Computed values

Within r2SCAN meta-GGA, NaHgCdF6 (space group Pc, monoclinic) is found to have a calculated band gap of 0.72 eV.

Li2MgMnF6 (space group R3, rhombohedral) was studied in HSE06 hybrid DFT, where its calculated band gap equals 5.96 eV.